Computed values

At the r2SCAN level, TaRu2Zn (P4/mmm) shows a nearest neighbours (Ru–Zn) of 2.64 Å and a nearest neighbours (Ta–Ru) of 2.68 Å.
According to r2SCAN+rVV10, potassium metathiosilicate (C2/m) has an energy above hull of 0.0 meV/atom, a cohesive energy of 3.96 eV/atom and a density of 2.11 g/cm³.
At the r2SCAN level, olivine-type NaGdGeO4 shows an electrons per atom (filled shells, Gd 5d) of 1.1, a band centre from the valence band top (filled shells, Gd 5d) of -2.21 eV, an electrons per atom (filled shells, Gd 4f) of 7.1, a band centre from the valence band top (filled shells, Gd 4f) of -1.83 eV, an electrons per atom (filled shells, Ge 4s) of 0.6 and a band centre from the valence band top (filled shells, Ge 4s) of -6.06 eV.
According to r2SCAN+rVV10, TlAgSbTe3 (P21/m) has a states at the Fermi level per eV per atom of its element (Tl 6s) of 0.096, a states at the Fermi level per eV per atom of its element (Tl 6p) of 0.097, a states at the Fermi level per eV per atom of its element (Ag 4d) of 0.11, a states at the Fermi level per eV per atom of its element (Sb 5s) of 0.23, a states at the Fermi level per eV per atom of its element (Sb 5p) of 0.048 and a states at the Fermi level per eV per atom of its element (Te 5s) of 0.005.
At the r2SCAN level, Fe4GaGe3 (R3) shows a log moment slope with log volume of 1.39 and a hydrostatic bulk modulus of 117 GPa.
According to r2SCAN, HoAu2 (I4/mmm) has a states at Fermi level with spin-orbit coupling of 0.33 per eV per atom.
According to r2SCAN shifted to the HSE06 gap+SOC, Ba2AuBi intermetallic (Fm-3m) has a direct absorption at 589 nm of 54 per μm and an efficiency of an ideal solar cell 0.5 μm thick by direct absorption of 13.8 %.
According to r2SCAN+rVV10, Ca3PtSn3Bi2 intermetallic (P-62m) has a mean Bader charge (Ca) of 1.39 e, a mean Bader charge (Pt) of -1.44 e, a mean Bader charge (Sn) of -0.13 e and a mean Bader charge (Bi) of -1.18 e.
At the r2SCAN+U level, Np(PO4)F (Pnma) shows a mean Bader basin volume (Np) of 15.7 Å³, a mean Bader basin volume (P) of 2.8 Å³, a mean Bader basin volume (O) of 15.5 Å³ and a mean Bader basin volume (F) of 14.8 Å³.
According to r2SCAN+rVV10, Bi2Se2S (Immm) has an energy above hull of 77 meV/atom, a cohesive energy of 3.08 eV/atom, a density of 6.95 g/cm³ and a formation energy with spin-orbit coupling of -0.255 eV/atom.
According to r2SCAN+rVV10, the cesium thallium cadmium selenide CsTlCdSe2 (C2/m) has an energy above hull of 32 meV/atom, a cohesive energy of 2.85 eV/atom, a density of 5.89 g/cm³ and a formation energy with spin-orbit coupling of -0.858 eV/atom.
At the r2SCAN level, Ag5PTe2S4 (Amm2) shows a states at the Fermi level of 0.047 per eV per atom.
According to r2SCAN+rVV10, the scandium protactinium sulfide ScPaS4 (C2/m) has a mean Bader basin volume (Sc) of 10.3 Å³, a mean Bader basin volume (Pa) of 18.6 Å³ and a mean Bader basin volume (S) of 30.4 Å³.
According to r2SCAN, Mg2HfFe9 intermetallic (R-3m) has a site moments (Mg) of -0.17 μB and a site moments (Hf) of -0.49 μB.
According to r2SCAN, Sr2Rh7P6 (P-421m) has an interband ε2 (3 eV) of 13 and an interband ε2 (5 eV) of 6.4.
According to r2SCAN+rVV10, Sr2HgSbP (Cmc21) has a formation energy of -1.0 eV per atom.
At the r2SCAN level, Ba4YSn3O12 (Im-3m) shows an absorption of a small sphere in water (400 to 700 nm) of 0.36 μm²/μm³ and an absorption of a small sphere in water (700 to 1350 nm) of 2.1 μm²/μm³.
According to r2SCAN, CaHf4Rh5 intermetallic (P4/mmm) has a unscreened plasma energy of free electrons of 4.40 eV, a least unscreened plasma energy over polarisations of 3.56 eV, a lowest plasmon of 12.00 eV, a plasmonic quality −ε1/ε2 at 633 nm of 0.27, a sunlight absorbed by an opaque piece of 43 % and a daylight through a 10 nm film of 45 %.
According to r2SCAN+rVV10, C4H14F4N2O2V (P-1) has an elastic constant (C11) of 58.7 GPa, an elastic constant (C12) of 26.0 GPa, an elastic constant (C13) of 16.7 GPa, an elastic constant (C22) of 66.8 GPa, an elastic constant (C23) of 22.3 GPa and an elastic constant (C33) of 68.4 GPa.
According to r2SCAN, Fe6Ni5Rh intermetallic (Cmmm) has a nearest neighbours (Fe–Ni) of 2.49 Å, a nearest neighbours (Ni–Ni) of 2.49 Å and a nearest neighbours (Fe–Rh) of 2.56 Å.
At the r2SCAN level, AcMnIO6 (P312) shows an electron mass (in the ab plane) of 0.66 m_e and an electron mass (along c) of 0.61 m_e.
According to r2SCAN+rVV10, Tl4UPu3S8 (R-3m) has a site moments (U) of 2.39 μB and a site moments (Pu) of 4.78 μB.
At the r2SCAN level, Sc3SeS3 (I4132) shows a nearest neighbours (Sc–S) of 2.54 Å and a nearest neighbours (Sc–Se) of 2.76 Å.
At the r2SCAN level, SrNi2Al9 intermetallic (P6/mmm) shows a nearest neighbours (Ni–Al) of 2.27 Å and a nearest neighbours (Sr–Al) of 3.50 Å.
According to r2SCAN, the calcium scandium selenide CaSc5Se6 (C2/m) has a formation energy of -1.9 eV per atom.
At the r2SCAN level, Nb6RhPd intermetallic (Pm-3) shows a wavelength (dip in reflectance) of 600 nm and a reflectance (dip in reflectance) of 65 %.
At the r2SCAN+rVV10 level, the silver scandium neptunium selenide AgScNpSe4 (Imma) shows an electrons per atom (filled shells, Se 4p) of 4.6 and a band centre from the valence band top (filled shells, Se 4p) of -2.09 eV.
At the r2SCAN level, Sr2IrZn2 intermetallic (C2/m) shows a reflectance (450 nm) of 48 %, a reflectance (550 nm) of 48 %, a reflectance (633 nm) of 48 % and a reflectance (650 nm) of 48 %.
At the r2SCAN level, Ta6Nb3Zn (P21/m) shows a mean Bader charge (Ta) of 0.05 e, a mean Bader charge (Nb) of 0.13 e and a mean Bader charge (Zn) of -0.70 e.
At the r2SCAN level, Ra2AlCmO5 (P21/m) shows a distance to the next valence band of its spin of 0.06 eV.
According to r2SCAN, the 119Sn Mössbauer spectrum of LaRu2Sn2 (I4/mmm) has an isomer shift against CaSnO3 or SnO2 (Sn) of 1.66 mm/s, a quadrupole splitting (Sn) of -1.00 mm/s, a field gradient Vzz (Sn) of 12.0 ×10²¹ V/m² and a field gradient's asymmetry (Sn) of 0.00.
At the r2SCAN level, the palladium silver germanide Pd12Ag3Ge (P4/mmm) shows a states at the Fermi level of 1.03 per eV per atom.